Calculated properties

crystal  case  method  remark  result
low-density amorphous InGaZnO4 (4.75 g/cm³)  O atom (bonded to 1 Ga and 2 Zn; 3.17 Å from the defect) at an O vacancy holding one H (charge -1; as H on metal; the missing O was bonded to 2 In and 1 Zn; nearest metals In at 2.1 Å, In at 2.1 Å, Zn at 2.2 Å, Zn at 2.7 Å and Zn at 3.6 Å)  LAK on r2SCAN geometries  such values missed their lab check; a learned potential made the glass; metals trap two of the electrons, and in HSE06 such forms are almost never as stable as charge +1  quadrupole coupling C_Q of ¹⁷O 4.13 MHz
SiCl2 adsorbed at the bare (0001) face of α-Al2O3  coverage 0.73 per nm², reacted: split into Si (on O) and 2 × Cl (on Al), 2 Si-Cl bonds opened  r2SCAN+rVV10  -  shortest bond from adsorbate Cl to surface Al 2.11 Å; shortest bond from adsorbate Si to surface O 1.81 Å
α-cristobalite SiO2(101) with 4.9 single silanols per nm²  reaction O-SiH3* + NH3 → O-SiH2(NH2)* + H2 (co-reactant's ligand exchange; following O-H* + SiH3(NiPr2) → O-SiH3* + HNiPr2; the grafted Si is bonded to one O of the surface), 1.63 nm² cell  transition-state theory on ωB97M-V//r2SCAN+rVV10 with a CCSD(T) cluster correction  r2SCAN+rVV10 missed its lab check on barriers; a higher saddle may lie on the way  log10 of the rate constant of crossing the barrier in s⁻¹ (from the adsorbed state, 300 °C) -2.4; log10 of the rate constant of crossing the barrier in s⁻¹ (from the adsorbed state, 400 °C) -0.6
S_Al substitutional defect at the coincidence-site interface of RuAl(110) and Ta-terminated WC-structured TaN(0001)  Γ = 1/1.51 atoms/nm², 6:10 interface supercell, twisted by 24.7°, TaN lattice strained 1.6% and -0.5%  DFT-r2SCAN  not checked against measurements; an idealized interface, with no sites tried inside the TaN; the host has moments that may be an artifact; may not be fully relaxed; the conductor would break within itself first  free-surface segregation energy from a substitutional site in bulk RuAl (negative if bound) (solute on the RuAl fracture surface) -1.47 eV
beta-Ga2O3  Si at the Ga position neighboring a vacant Ga site, charge -1, spin 1/2, on the Ga site with 4 O at a mean 1.84 Å and the Ga site with 4 O at a mean 1.84 Å, about Cs symmetry, nucleus: Ga with 6 O at 1.91 to 2.05 Å, 2.05 Å from the atom with the most spin, mean of 2 alike  DD-PBE0 on HSE06 geometries  this charge is never the stable one; the isotropic part lacks core polarization  isotropic ⁶⁹Ga hyperfine coupling a -83.1 MHz; axial ⁶⁹Ga hyperfine coupling b (A∥ = a + 2b) 1.33 MHz
gaseous Rh(CNMe)⁻  singlet, anion of: (methyl isocyanide)rhodium  ωB97X-D3(BJ)  -  zero-point energy 1.261 eV; lowest harmonic wavenumber 72 cm-1; highest harmonic wavenumber 3070 cm-1
[AlF2(H2O)4]⁺(aq) = [AlF2(OH)(H2O)3](aq) + H⁺(aq)  -  PBE0-D3(BJ)/SMD//B3LYP-D4 with no outer waters and a literature proton hydration energy  the same calculation in ωB97M-V/SMD missed its lab check; the method's mean absolute error on like measurements is 4.1 log units  pKa at 25 °C 6.7
gas-phase dissociation PH2(NEt2) → PH2 + NEt2  -  r2SCAN-D4//ωB97X-D3(BJ)  not checked against measurements  bond dissociation energy at 0 K 2.41 eV